First-principles data

* the reaction RuF5* + H* → RuF4* + HF* on Ru(0001): r²SCAN+rVV10//rev-vdW-DF2 (remark: this method puts whole depositions too far uphill) surface reaction energy ΔE, each adsorbate in its own cell 0.56 eV
* bare Mo(110), reaction SiH2(NEt2)2 → SiH(NEt2)2* + H* (SiH2(NEt2)2 = bis(diethylamino)silane) at a full inhibitor layer of aniline (bound by aniline → C6H6N* + ½ H2; 2.6 per nm²), 1.54 nm² cell: optB88-vdW//r²SCAN+rVV10 (remark: not checked against measurements; a product has no bond to the surface, and might desorb) reaction energy before product desorption, relative to the separated reactants 0.51 eV